Simulation summary

OCH$_{3}$-terminated α-cristobalite SiO$_{2}$(101) at 4.9 OCH$_{3}$ nm⁻², etch step (*O)3Si(OCH3) + H2O(g) → (*O)3Si(OH) + CH3OH(g) (H2O replacing OCH3), 1.63 nm² surface cell; rev-vdW-DF2//r2SCAN+rVV10 (remark: not checked against measurements); adsorption energy E$_{ads}$ before reaction (negative = exothermic) -0.42 eV; energy of the separated products relative to the separated reactants 0.17 eV; overall reaction energy at the best site identified (reactants and products both separated) 0.08 eV; reaction energy before product desorption (relative to isolated reactants) -0.21 eV; desorption energy of the gas-phase product 0.38 eV
amorphous In-Ga-Zn-O (In:Ga:Zn = 2:3:1), O atom (bonded to 1 In and 3 Ga; to 1 In and 2 Ga without the defect; 3.00 Å from the defect) at an O vacancy (charge 0; the missing O was bonded to 2 In and 2 Ga; nearest metals In at 1.9 Å, Ga at 1.9 Å, Ga at 2.4 Å, In at 2.4 Å and In at 3.6 Å); DFT (r2SCAN) (remark: such values missed their lab check; a learned potential made the glass); C_Q(¹⁷O) 4.38 MHz; asymmetry parameter η of the electric field gradient tensor 0.79
Ge(SiH$_{3}$)$_{2}$(OH)-SiH$_{3}$ + HF$_{2}$⁻ + NH$_{4}$⁺ reaction (aqueous, Ge-Si cleavage, SiGe cluster model), reactants plus 3 explicit H2O, preformed etchant complex conc. 1 M, direct non-adduct route; r2SCAN-D4/SMD//B3LYP-D4 (remark: this method missed its lab check; in ωB97M-V/SMD it lies below a neighboring minimum, so is no barrier from that side); G$_{rel}$ of the 2nd TS (2 H transfers, T = 25 °C, zero at isolated reactants) 141.8 kJ mol⁻¹
amorphous In-Ga-Zn-O (In:Ga:Zn = 5:1:6), O atom (of those within 4 Å) whose 1s level changes most at an O vacancy (charge +2); LAK ΔSCF on r2SCAN geometries (remark: not checked against measurements; a learned potential made the glass; without the cell's charged background, about 0.2 eV higher per unit of positive charge; some sites aren't minima in HSE06; some sites include a lasting rearrangement of the glass); ΔE$_{B}$(O 1s) relative to the O average in the defect-free film (mean of 28 sites) 0.43 eV; XPS binding-energy shift of O 1s from the oxygen average in the defect-free film (lowest value among 28 sites) -0.91 eV; O 1s core-level binding energy shift relative to the O average in the defect-free film (maximum over 28 sites) 1.35 eV; site-averaged oxygen 1s core-electron binding energy shift (ΔCEBE) for the 3 sites bonded to 2 indium and 1 zinc atoms, relative to the oxygen mean in the defect-free film 0.16 eV; mean O 1s core-level binding-energy shift over the 3 sites bonded to 4 In (relative to the O mean in the defect-free film) 0.40 eV; O 1s ⟨ΔE$_{b}$⟩ over the 5 sites with bonds to 1 In, 1 Ga and 2 Zn (zero at the mean O binding energy of the film without defects) 0.68 eV
hydroxylated w-ZnO(0001) with a bridging OH coverage of 5.6 nm⁻², surface Zn atom (bonded to 3 O, and to O of the adsorbate; 1.2 Å below the adsorbate-free surface's top heavy atom) beside the adsorbed product of the step O-H* + AlMe2(OiPr) → O-AlMe(OiPr)* + CH4, coverage = 0.92/nm2; HSE06 ΔSCF on r2SCAN+rVV10 geometries (remark: its lab check passed, but had no case like this; the slab has an unscreened polarization field; the slab's own field lowers the top's lines by roughly 0.2 eV against the substrate's; the product may have lower forms); Zn 2p3/2 core-level shift with respect to the substrate line 0.51 eV
hydroxylated hexagonal La2O3(0001), with 10.0 OH per nm², N atom (in C4H13N2OTi; bonded to 2 C and Ti; one of 2 alike) of the adsorbed product of the step O-Ti(NMe2)3* + H2O → O-Ti(NMe2)2(OH)* + HNMe2 (earlier: Ti(NMe2)4 binds at O-H and loses NMe2 as HNMe2), coverage 0.83 per nm²; PBEsol ΔSCF on r2SCAN+rVV10 geometries (remark: not checked against measurements; one of several forms of this termination; the surface is metastable, as it has a lower form; the product may have lower forms; a little less sure, as it converged slowly); N 1s CLS vs. N bonded to 2 C and Ti in gaseous tetrakis(dimethylamido)titanium(IV) -1.58 eV
bare Si(111), with adatoms and rest atoms (2×2), Si atom (in C3H9Si; bonded to 3 C, and to Si of the surface) of reacted SiMe3Cl (split into C3H9Si (on Si) and Cl (on Si)), coverage 0.65 per nm²; r2SCAN+rVV10 (remark: the real surface's full reconstruction is left out; other products may be lower); bond distance R(Si–C) 1.87 Å; bond length from adsorbate Si to surface Si 2.39 Å; z coordinate relative to the highest non-hydrogen atom of the slab without adsorbate 1.4 Å
a-Ga-Zn-O (cation ratio Ga:Zn = 1:2), Zn atom (bonded to 3 O; to 4 O without the defect; 2.57 Å from the defect) at an O vacancy (charge +2; the missing O was bonded to 1 Ga and 3 Zn; nearest metals Ga at 2.1 Å, Zn at 2.4 Å, Zn at 2.4 Å, Zn at 2.6 Å and Zn at 3.3 Å); LAK on r2SCAN geometries (remark: such values missed their lab check; a learned potential made the glass; includes a lasting rearrangement of the glass); ⁶⁷Zn quadrupole coupling C_Q (eQV_zz/h) 53.6 MHz
NaCl-type AlN with 4.17% In and 4.17% Y substitution on the cation sublattice, stress-free, Al$_{44}$In$_{2}$Y$_{2}$N$_{48}$ SQS supercell, one configuration; DFT (r2SCAN) (remark: not checked against measurements); a-axis lattice constant 4.121 Å
Os2Al3 in I4/mmm, free-standing 1.27 nm thick (101) film, 21 atomic layers, both faces Al-terminated and cut 0.59 Å above the next Al layer; RPBE on rescaled r2SCAN geometries (remark: functionals differ widely on its moments); largest atomic moment, m$_{max}$ 0.23 μB; min. on-site moment μ$_{min}$ (negative if antiparallel to μ$_{max}$) 0.00 μB; Σμ_i over all atoms in the 21-atom cell 0.58 μB
Al at the Cu(111)/α-Al$_{2}$O$_{3}$(0001) coincidence interface with O-terminated α-Al$_{2}$O$_{3}$, area per solute 0.72 nm², supercell with 13:4 surface cells, rotation angle 13.9°, in-plane strains in Al$_{2}$O$_{3}$ of -4.2% and -4.2%; RPBE (remark: the same calculation in r2SCAN missed its lab check; an idealized interface, with no sites tried inside the Al2O3; a lower, rearranged form isn't counted; the host has moments that may be an artifact; the fracture surfaces are metastable; the conductor would break within itself first; the bare oxygen-rich face may have a lower form); Rice-Wang change in work of separation per solute atom, solute on the Cu fracture surface (negative if embrittling) 4.09 eV
reaction of W(CH$_{3}$)$_{4}$(NH$_{2}$)$_{2}$ with NH$_{3}$ to form W(CH$_{3}$)$_{3}$(NH$_{2}$)$_{3}$ and CH$_{4}$ in the gas phase; PBE0-D3(BJ)//ωB97X-D3(BJ) (remark: the same calculation in ωB97M-V missed its lab check on transition metals' reaction enthalpies); Δ$_{r}$H(298 K) -97.6 kJ mol⁻¹
amorphous InGaZnO4 with 6.9 OH per nm², reaction O-Hf(NMe2)3* + H2O → O-Hf(NMe2)2(OH)* + HNMe2 (co-reactant's ligand exchange; following O-H* + Hf(NMe2)4 → O-Hf(NMe2)3* + HNMe2; the grafted Hf is bonded to one O and one OH of the surface), 1.16 nm² cell; RPBE//r2SCAN+rVV10 (remark: r2SCAN+rVV10 missed its lab check on barriers; a barrierless path may exist; a higher saddle may lie on the way; one patch of a glass that a learned potential made; other bonds change too; the saddle covers only a later part of the step); ΔE‡ (largest minimum-to-saddle-point energy rise) 0.64 eV
Ag solute at the (11-24)[1-100] symmetrical tilt grain boundary in hcp Ru, solute coverage of one atom per 0.65 nm²; RPBE (remark: the same calculation in r2SCAN missed its lab check); segregation energy at the preferred site with respect to the substitutional position in bulk Ru (negative = exothermic) -1.19 eV
P vacancy near the HfO$_{2}$/In-terminated InP(001) interface, 2.0 Å into the InP from interface 2, the lower cation-terminated (001) face of InP against HfO2, at a site bonded to 4 In; HISS (remark: one site in one model; one charge is only metastable; the defect moves or rebonds away from this site; includes a wider rearrangement of the stack; not converged with the cell's size; the same calculation in HSE06 missed its lab check); ε(-1/-3) − E$_{VBM}$, InP 1.93 eV; ε(-3/-4) − E$_{VBM}$, InP 2.62 eV
Al(CH3CH(CH2)CH3)2(Me-amd) adsorbed on Al-terminated Ni2Al3(10-11), Me-amd: N,N'-dimethylacetamidinate; optB88-vdW//rev-vdW-DF2 (remark: the same calculation in rev-vdW-DF2 missed its lab check on binding energies); Gibbs free energy change on adsorption (harmonic) at 200 °C and 10 Pa -0.79 eV; Gibbs free energy change on adsorption (harmonic) at 300 °C and 10 Pa -0.43 eV; Gibbs free energy change on adsorption (harmonic) at 400 °C and 10 Pa -0.06 eV
monoclinic ZrO2 in P21/c, Mn on Zr's site, charge -1, spin 2, about C1 symmetry, nucleus: Zr with 7 O at 2.05 to 2.28 Å, 3.13 Å from the atom with the most spin; DD-PBE0 on HSE06 geometries (remark: hardly checked against measurements for such a metal; the isotropic part lacks core polarization); b(⁹¹Zr) (axial hf coupling, A∥ = a + 2b) -0.43 MHz
TiN(111) slab capped by a complete layer of NH in place of the next N plane, surface Ti atom (bonded to 3 N, and to F of the adsorbate; 0.7 Å above the adsorbate-free surface's top heavy atom) beside reacted NF3 (split into F2HN (with H from the slab, with no bond to the surface) and F (on Ti)), coverage = 1.08/nm2; PBEsol ΔSCF on r2SCAN+rVV10 geometries (remark: its lab check passed, but had no case like this; an idealized termination; other products may be lower); Ti 2p3/2 core-level shift with respect to the substrate line 0.79 eV
Si vacancy with 4 N in place of 4 C beside it near the interface of SiO2 on the polar faces of 4H-SiC, at a depth of 3.2 Å in 4H-SiC, measured from interface 1 between its Si face (0001) and SiO$_{2}$; HISS (remark: one site in one model; shallow levels aren't counted); stable net charge throughout the forbidden gap of the 4H polytype of SiC 0.00 e
a-In-Zn-O (cation ratio In:Zn = 1:5), O atom (bonded to 3 In and 1 Zn; 3.78 Å from the defect) at interstitial H (charge +1; as a hydroxyl; nearest metals Zn at 2.4 Å, Zn at 2.5 Å, Zn at 2.5 Å, Zn at 2.6 Å and Zn at 2.6 Å); HSE06 on r2SCAN geometries (remark: such values missed their lab check; a learned potential made the glass; includes a lasting rearrangement of the glass; the sign means little, as η is near 1); C_Q(¹⁷O) -2.75 MHz
H/Ge(111) at a coverage of one H on every top-layer Ge atom, etch step (*Ge)GeHCl2 → *GeCl + GeHCl(g) (GeHCl leaving), 1.25 nm² surface cell; r2SCAN+rVV10; change in supercell dipole along the outward surface normal, from the pre-reaction surface to the post-reaction surface free of gaseous products 0.09 e Å
unmodified β-Ga$_{2}$O$_{3}$(010) surface, ligand transfer O* + NbCl5 → O-NbCl4* + Cl*, which hands Cl to a top Ga atom (originally bonded to 3 O), 1.37 nm² surface cell; rev-vdW-DF2//r2SCAN+rVV10 (remark: not checked against measurements; a barrierless path may exist; a higher saddle may lie on the way; includes a rearrangement of the surface; the surface is metastable, as it has a lower form); reverse activation energy 0.79 eV
rhodium deposition on Rh(100) by thermal ALD cycles of an (EtCp)Rh(chd) dose, exposure to O$_{3}$ and a final H$_{2}$ step, doses: 10 Pa for 2 s then 100 Pa for 10 s then 100 Pa for 10 s, with 5 s purges, chd: 1,3-cyclohexadiene; a mean-field microkinetic model on RPBE//rev-vdW-DF2 (worse than guessing on published processes) (remark: this model missed its lab check; the model has no sink for the precursor's carbon, so any that stays limits growth; saturation is unsure, as dense layers rebuild the surface; etching; that may be false, as this functional puts deposition too far uphill; the outcome rests on a by-product's vapour pressure, which is very unsure; etching may be this functional's error); net per-cycle Rh growth at 400 °C -2.5 atoms/nm²
reaction SiI$_{3}$OC(CH$_{3}$)(CHC(CH$_{3}$)(O))* → acac* + SiI$_{3}$* on Ni/Si-terminated NiSi(010) (axes b < a < c), acac: acetylacetonate; harmonic transition-state theory on rev-vdW-DF2 (remark: this method missed its lab check on barriers; a lower, chelated state may have been missed; it probably has a faster way to split; only an estimate, as no saddle converged); log10 of the forward rate constant in s⁻¹ at 200 °C 11.7; log10 of the forward rate constant in s⁻¹ at 300 °C 12.0; log10 of the forward rate constant in s⁻¹ at 400 °C 12.3
aqueous OH⁻ cleavage transition state of the Y-O bond in the YCl$_{2}$(H$_{2}$O)-OY(OH)$_{2}$(H$_{2}$O) cluster model of Y$_{2}$O$_{3}$, 3 further explicit waters, etchant at 1 mol/L, hydrolysis; at this point: Y-O breaks; B3LYP-D4/C-PCM; imaginary frequency magnitude 78 1/cm
formation of V(BCl$_{2}$O)Cl$_{4}$ from VOCl$_{3}$ and BCl$_{3}$ via gas-phase addition; r2SCAN-D4//ωB97X-D3(BJ) (remark: not checked against measurements); enthalpy change at 298 K from the separated reactants to the singlet activated complex of step 1 of 2 33.5 kJ mol⁻¹
β-Si$_{3}$N$_{4}$ in P6$_{3}$/m, #176, Al on the Si site ($\mathrm{Al_{Si}}$), charge state q = 0, spin S = 1/2; DFT (r2SCAN); off-center displacement of Al 0.06 Å
BN in F-43m, #216, Fe on the B site ($\mathrm{Fe_{B}}$), charge -1, spin 2, about D2d symmetry, nucleus: B with 4 N at 1.56 to 1.57 Å, 3.61 Å from the atom with the most spin, mean of 6 alike; PBEsol on HSE06 geometries (remark: not a gapped ground state in this method); isotropic component of the boron-11 hyperfine interaction -0.06 MHz; dipolar hyperfine coupling T of ¹¹B (A∥ = a$_{iso}$ + 2T) 0.51 MHz; nuclear quadrupole coupling constant of ¹¹B -0.17 MHz; ∫(ρ↑ − ρ↓) dV over the atom's Voronoi cell 0.001 electrons
bare (111)-oriented copper surface, N atom (in C6H18N3Sn; bonded to 2 C and Sn; one of 2 alike) of reacted Sn(NMe2)4 (split into C6H18N3Sn (on Cu) and C2H6N (on Cu)), coverage = 0.67/nm2; r2SCAN ΔSCF on r2SCAN+rVV10 geometries (remark: not checked against measurements; other products may be lower); Fermi-referenced nitrogen 1s binding energy plus the adsorbate-free surface's work function, minus the 1s binding energy of nitrogen bonded to 2 C and Sn in gaseous Sn(NMe2)4 -1.05 eV; N 1s initial-state CLS (vs. N bonded to 2 C and Sn in gas-phase TDMASn, adsorbate-free surface work function added) 0.80 eV; final-state (screening) part of the N 1s shift (relative to N bonded to 2 C and Sn in gaseous Sn(NMe2)4, after adding the adsorbate-free surface's work function) -1.85 eV
non-crystalline SnO$_{2}$, one Kr atom, most stable location in one simulation box, center-to-nearest-atom distance in undisturbed glass: 2.69 Å, shortest contact: Kr···O 2.83 Å; rev-vdW-DF2 on r2SCAN+rVV10 geometries (remark: not checked against measurements; a learned potential made the glass); insertion energy (from the gas phase, negative when bound) 0.49 eV
single Co adatom on the Ta_0.75Pt_0.25 top layer of Ta(110); r2SCAN+rVV10 (remark: the added element's arrangement is assumed); d$_{min}$(adatom–Ta) at the lowest-energy adsorption site 2.43 Å; height above the topmost atom of the clean surface at the most stable adsorption site 1.44 Å; QTAIM (Bader) charge at the minimum-energy site -0.33 e; magnitude of the adatom's Hirshfeld magnetic moment (spin only) at the lowest-energy site 1.82 μB
CH$_{3}$CH$_{2}$OH* → CH$_{2}$CH$_{2}$OH* + H* on ethylbenzene-precovered Mo(110) (1.7 molecules/nm²), 1.75 nm² cell, PhEt: ethylbenzene; harmonic transition-state theory on RPBE//rev-vdW-DF2 (remark: the search may have missed a lower arrangement of the layer; any barrier to entering the layer is left out); log10 of the reactive sticking probability at 300 °C, assuming no blocking by the layer -14.0